First-principles data

* TaNa₃Se₂S₂ (Fmm2): r2SCAN meta-GGA average electron effective mass 1.10 m_e
* Cd₅Mg₂Se₂Te₅ (R3m): r2SCAN meta-GGA average electron effective mass 0.14 m_e